DFT results

low quartz (SiO2), P-on-O substitution, in its lowest form at each charge; HSE06 hybrid DFT (remark: the supercell may bias an open shell's anisotropy; not checked against measurements); transition level above the valence band top at a hydrostatic volume change of -1.5% (0/-1) 4.897 eV; transition level above the valence band top at a hydrostatic volume change of +1.5% (0/-1) 4.866 eV; transition level above the valence band top at -2% biaxial strain in the (001) plane (0/-1) 4.924 eV; transition level above the valence band top at +2% biaxial strain in the (001) plane (0/-1) 4.807 eV; transition level above the valence band top at -1% strain under uniaxial stress along [100] in the most favourable orientation (0/-1) 4.899 eV; transition level above the valence band top at +1% strain under uniaxial stress along [100] in the most favourable orientation (0/-1) 4.869 eV
glassy InGaZnO4, O atom (neighbours Ga at 1.81 Å (which has 4 O), Zn at 1.96 Å (4 O), In at 2.00 Å (4 O); 2.56 Å from the defect) at an O vacancy (charge +2; the missing O was bonded to 2 In and 1 Zn; nearest metals In at 2.0 Å, In at 2.1 Å, Zn at 2.8 Å, Zn at 3.5 Å and Ga at 3.6 Å); r2SCAN with half a core hole (remark: such values missed their lab check; a learned potential made the glass; includes a lasting rearrangement of the glass); shift of the onset of the O K-edge absorption (relative to the same atom without the defect) -0.81 eV; shift of the centroid of the O K-edge absorption (relative to the same atom without the defect) -0.09 eV
aqueous cleavage of the Si-Cl bond of Si(OSiH3)2(OH)-Cl (a cluster model of SiO2 with leftover Cl) by acid hydrolysis with H3O⁺, 3 further explicit waters, etchant at 1 mol/L, associative path; r2SCAN-D4/SMD//B3LYP-D4 (remark: this method missed its lab check; the change with temperature is unreliable; probably too high, as the hydronium must stay beside the bond); log10 of the Eyring rate per bond in s⁻¹ (80 °C, 1 mol/L of etchant) 1.4; log10 of the Eyring rate per bond in s⁻¹ (160 °C, 1 mol/L of etchant) 1.5
gaseous SiMe2F(NHSiMe3), name: fluorodimethyl(trimethylsilylamino)silane; ωB97M-V//ωB97X-D3(BJ) (remark: not checked against measurements); vertical ionization energy 9.35 eV; adiabatic ionization energy 8.59 eV